Calculated properties

r2SCAN+U+rVV10 predicts that delafossite CoCuO2 (temperature: 300) has a lattice thermal conductivity along c at 300 K by the Boltzmann equation in r2SCAN+U of 123.74 W/(m K). r2SCAN+U+rVV10 gives rhombohedral Ba2Ni3O9Sr in R-3c, #167 (temperature: 300) a lattice thermal conductivity along c at 300 K by the Boltzmann equation in r2SCAN+U of 2.45 W/(m K). r2SCAN+U gives orthorhombic Cu10O6Sr in Aea2, #41 (temperature: 300) a lattice thermal conductivity along c at 300 K by the Boltzmann equation in r2SCAN+U of 1.11 W/(m K). r2SCAN+U gives tetragonal BCuO2 in I-42d, #122 (temperature: 300, grain: 20) a lattice thermal conductivity along c at 300 K by the Boltzmann equation in r2SCAN+U of 8.92 W/(m K). r2SCAN+U gives monoclinic Ag3LiNi2O6 in C2/m, #12 (temperature: 300) a lattice thermal conductivity along c at 300 K by the Boltzmann equation in r2SCAN+U of 32.33 W/(m K). r2SCAN+U predicts that orthorhombic BaCu2O4 in Fmmm, #69 (temperature: 300) has a lattice thermal conductivity along c at 300 K by the Boltzmann equation in r2SCAN+U of 22.01 W/(m K). r2SCAN+U gives CuRhO2 in P63/mmc (temperature: 300) a lattice thermal conductivity along c at 300 K by the Boltzmann equation in r2SCAN+U of 80.67 W/(m K). r2SCAN+U gives monoclinic Lu2MoO6 in P2/c, #13 (temperature: 300) a lattice thermal conductivity along c at 300 K by the Boltzmann equation in r2SCAN+U of 4.28 W/(m K). r2SCAN+U+rVV10 predicts that monoclinic BrCl8NaTi2 in P2_1/m, #11 (temperature: 300) has a lattice thermal conductivity along c at 300 K by the Boltzmann equation in r2SCAN+U of 0.51 W/(m K). r2SCAN+U gives trigonal O6Pt2Ti in P321, #150 (temperature: 300) a lattice thermal conductivity along c at 300 K by the Boltzmann equation in r2SCAN+U of 33.35 W/(m K). r2SCAN+U predicts that monoclinic BCu3K4O5 in P2_1/m, #11 (temperature: 300) has a lattice thermal conductivity along c at 300 K by the Boltzmann equation in r2SCAN+U of 0.95 W/(m K). r2SCAN+U gives trigonal O8W3Zr in P3m1, #156 (temperature: 300) a lattice thermal conductivity along c at 300 K by the Boltzmann equation in r2SCAN+U of 9.11 W/(m K).